Computed values

r2SCAN predicts that La2RuSn4 (space group Amm2) has an imaginary part of the dielectric constant due to interband transitions at 3 eV of 13 and an imaginary part of the dielectric constant due to interband transitions at 5 eV of 8.2.
r2SCAN gives Zr3Ir2Sn3 (space group P-62m) a bulk elastic modulus of 138 GPa.
r2SCAN+U shifted to the HSE06 gap gives A-site-ordered perovskite YCu3Co4O12 an α_dir(589 nm) of 0.00 per μm and an ideal solar conversion efficiency of a 0.5 micron thick PV cell without phonon-assisted absorption of 17.2 %.
r2SCAN gives MnCu4Zn (space group C2/m) an enthalpy of formation of -0.05 eV per atom.